Calculated properties

* aqueous Si-O scission with HF₂⁻ as the etching species (Si(OH)F₂-OSiH₃ cluster for SiO₂), 6 further explicit waters, etchant at 1 mol/L, associative path: ωB97M-V/C-PCM//B3LYP-D4 (remark: this method missed its lab check) G_rel of the reactant complex (RC) at 25 °C, with the infinitely separated reactants set to zero 18.5 kJ mol⁻¹, free energy of the Si–F bond-forming transition state TS1 relative to the isolated reactants at 25 °C 25.1 kJ mol⁻¹, Gibbs free energy of the first intermediate (adduct) relative to the separated reactants at 25 °C -0.6 kJ mol⁻¹, free energy of the second transition state (Si–F bond formation and hydrogen transfer) with respect to the isolated reactants at 25 °C 35.0 kJ mol⁻¹, G(INT2, adduct) − G(separated reactants) at 25 °C 9.0 kJ mol⁻¹, Gibbs free energy of the third intermediate (adduct) relative to the separated reactants at 25 °C -1.2 kJ mol⁻¹
* gaseous HfF(NH3), name: amminefluorohafnium: ωB97X-D3(BJ) zero point energy (ZPE) 1.041 eV, harmonic frequency of the softest vibrational mode 28 cm⁻¹, highest normal-mode frequency (harmonic) 3553 cm⁻¹
* the gas-phase reaction ReCp(CO)2(NMe3) → ReCp(CO)(NMe3) + CO: ωB97M-V//PBE0-D3(BJ) (remark: not checked against measurements) DH_298 (bond dissociation enthalpy) 263.0 kJ mol⁻¹, ΔG_rxn at 298 K and 1 bar 211 kJ mol⁻¹, ΔG_rxn at 500 K and 1 bar 175 kJ mol⁻¹, ΔG_rxn at 700 K and 1 bar 140 kJ mol⁻¹
* [Ca(NH₃)(OH)(H₂O)₄]⁺ in aqueous solution, octahedral, singlet: B3LYP-D4/C-PCM with no outer waters highest vibrational wavenumber in the harmonic approximation 3879 cm⁻¹
* amorphous InGaZnO4 of low density (5.53 g/cm³), O atom (bonded to 1 In, 1 Ga and 1 Zn; 3.42 Å from the defect) at an O vacancy (charge 0; the missing O was bonded to 1 Ga and 3 Zn; nearest metals Zn at 1.7 Å, Ga at 1.8 Å, Zn at 2.2 Å, Zn at 3.3 Å and Zn at 3.5 Å): HSE06 on r2SCAN geometries (remark: such values missed their lab check; a learned potential made the glass) ¹⁷O quadrupolar coupling constant C_Q 4.77 MHz
* HfF4(100), ligand transfer F* + BCl3 → Cl* + BFCl2, which hands Cl to a top Hf atom (originally bonded to 6 F), 1.52 nm² cell: RPBE//r2SCAN+rVV10 (remark: not checked against measurements) adsorption energy of the reactant in the initial state, negative when bound 0.53 eV, ΔE (separated reactants → separated products) -0.18 eV, reaction energy from the separated reactants to the adsorbed products, before desorption 0.61 eV, energy of the desorbed gaseous product relative to its adsorbed state -0.79 eV
* an adlayer of NH2 on Sc/Si-terminated ScSi(010) (axes c < a < b), 1.16 nm² cell: RPBE//rev-vdW-DF2 (remark: not checked against measurements; the surface itself rearranges; lies above a mixture of thinner and denser layers in rev-vdW-DF2) average formation energy per adsorbate at a coverage of 11.2 nm⁻², relative to gas-phase NH₃ and H₂ -0.23 eV
* a free-standing (111) film of 5 cation layers cut from monoclinic (P21/c) Hf0.5Zr0.5O2, Hf and Zr in alternate planes, in-plane lattice relaxed, with areas as cut, bare: LDA on r2SCAN+rVV10 geometries (remark: not checked against measurements) γ_surf (mean of both faces) 1.5 J/m2, ΔE vs. bulk monoclinic (P21/c) 450.8 meV per cation, absolute difference in E_vac between the top and bottom surfaces 0.01 eV
* In-Ga-Zn oxide (amorphous, 2:2:1 metal atomic ratio), O atom (bonded to 1 In, 1 Ga and 1 Zn; 2.29 Å from the defect) at interstitial H (charge +1; as a hydroxyl; nearest metals In at 2.6 Å, In at 2.8 Å, In at 2.9 Å, In at 3.0 Å and Ga at 3.1 Å): DFT (r2SCAN) (remark: not checked against measurements; a learned potential made the glass; without the cell's charged background, about 0.2 eV higher per unit of positive charge; with the core hole its sign may differ) initial-state O 1s core-level binding energy shift relative to the O average in the defect-free film 0.22 eV, O 1s binding energy shift without final-state effects, relative to the same atom in the absence of the defect 0.25 eV
* substitutional N on the O site in amorphous In-Ga-O (In:Ga = 1:5), at an O site originally bonded to Ga at 1.83 Å, Ga at 1.85 Å, In at 2.13 Å: DFT (r2SCAN) (remark: a learned potential made the glass; not checked against measurements, and a related check on crystals missed; the RPA puts such levels lower in energy; one site in one model) trap depth E_c − E_t (1+/1−) 1.14 eV
* CHCCHCO on Ru(101̄1): detailed balance with unit sticking on RPBE//rev-vdW-DF2 (remark: the same calculation in rev-vdW-DF2 missed its lab check on binding energies) log10 k_des(200 °C) in s⁻¹ -17.5, log10 k_des(300 °C) in s⁻¹ -10.9, log10 k_des(400 °C) in s⁻¹ -6.3
* Hf(NH)I₂ adsorbed on HfN(100) exposing both Hf and N atoms: rev-vdW-DF2 (remark: the program warned about an electronic state) Bader charge on the adsorbate (net) -0.76 e, work function shift on adsorption at 1 adsorbate per 1.03 nm² 0.74 eV, highest unscaled harmonic adsorbate frequency ω_max 3435 cm⁻¹
* monoclinic ZrO2 in P21/c, Ru migration by the interstitial mechanism, path: the lowest for long-range travel within one plane, charge +1: DFT (r2SCAN) (remark: a rival form or path lies close; not checked against measurements) volume of migration, defined as +∂E_m/∂p -0.2 Å^3
* the gas-phase dissociative ionization e⁻ + SeHCl → SeH + Cl⁺ + 2 e⁻: CCSD(T)//ωB97X-D3(BJ) (remark: not checked against measurements) 0 K thermochemical threshold energy 15.35 eV
* NiSi₂ in Fm3̄m, No. 225, oxygen atoms inserted at random interstitial positions, 12.1 per 100 lattice sites: DFT (PBEsol) (remark: many defects may have changed form on relaxing; not fully relaxed) N(E_F) 0.26 states/(eV atom)
* aqueous [Cd(C3H4N2)(H2O)5]²⁺, octahedral, singlet, ligand bound by 1 ring N, protonated at ring N; ligand, in any protonation state: imidazole: B3LYP-D4/C-PCM with 12 explicit outer waters ⟨r(Cd–N_ring)⟩ 2.272 Å, average Cd–OH₂ bond length 2.368 Å, hydrogen-bond number N_HB (donor: solute, acceptor: outer waters) 10, number of solute–outer water hydrogen bonds with the solute as acceptor 3